{"compound": "molybdenite (MoS2)", "space_group": "#194", "system": "substitutional nitrogen on the sulfur site paired with a molybdenum vacancy (NS–VMo)", "method": "HSE", "remark": "N_S–v_Mo(-1) can rearrange into a lower defect; N_S–v_Mo can rearrange into a lower defect", "transition level above valence band (0/-1) [eV]": 0.29, "transition level below conduction band (0/-1) [eV]": 1.14}
{"compound": "YScO3", "space_group": "P63cm", "system": "O vacancy, site 6c at 0.36 0 0.44", "method": "HSE", "remark": "further charges may be stable", "transition level above valence band (+2/+1) [eV]": 3.42, "transition level below conduction band (+2/+1) [eV]": 1.46, "transition level above valence band (+1/0) [eV]": 4.35, "transition level below conduction band (+1/0) [eV]": 0.53}
{"compound": "4H-SiC", "space_group": "#186", "system": "substitutional magnesium on the silicon site paired with a silicon vacancy (MgSi–VSi)", "method": "HSE", "remark": "Mg_Si–v_Si(0) can rearrange into a lower defect; Mg_Si–v_Si can rearrange into a lower defect", "transition level above valence band (+1/0) [eV]": 0.33, "transition level below conduction band (+1/0) [eV]": 2.81}
{"compound": "monoclinic Cu2 S2 Si1 Te2 Zn1", "space_group": "#5", "system": "substitutional phosphorus on the silicon site (PSi)", "method": "r2SCAN with HSE06 band edges", "transition level above valence band (+1/0) [eV]": 0.89, "transition level below conduction band (+1/0) [eV]": 0.89, "transition level above valence band (0/-1) [eV]": 1.13, "transition level below conduction band (0/-1) [eV]": 0.65}
{"compound": "Cu6NbVTe8", "space_group": "P-42m", "system": "F on Te's site, site 4n at 0.25 0.25 0.37", "method": "r2SCAN+rVV10 with HSE06 band edges", "transition level above valence band (+1/0) [eV]": 0.40, "transition level below conduction band (+1/0) [eV]": 0.95}
{"compound": "monoclinic Ga2O3", "system": "substitutional germanium on the gallium site paired with substitutional nitrogen on the oxygen site (GeGa–NO)", "method": "HSE", "remark": "Ge_Ga–N_O(+5) is lower with its parts further apart; Ge_Ga–N_O(+5) may not be converged; the host may rearrange around Ge_Ga–N_O(+3)", "transition level above valence band (+5/+3) [eV]": 0.55, "transition level below conduction band (+5/+3) [eV]": 3.63}
{"compound": "TiO2(B)", "space_group": "#12", "system": "substitutional nitrogen on the oxygen site (NO), atomic position 4i: 0.26, 0, 0.15", "method": "HSE", "transition level above valence band (+3/+2) [eV]": 1.33, "transition level below conduction band (+3/+2) [eV]": 3.05}
{"compound": "monoclinic ordered Hf0.5Zr0.5O2", "space_group": "#7", "system": "substitutional magnesium on the hafnium site paired with substitutional scandium on the hafnium site (MgHf–ScHf), ordered alloy phase", "method": "r²SCAN", "remark": "the host may rearrange around Mg_Hf–Sc_Hf(+2); the host may rearrange around Mg_Hf–Sc_Hf(+1)", "transition level above valence band (+2/+1) [eV]": -0.16}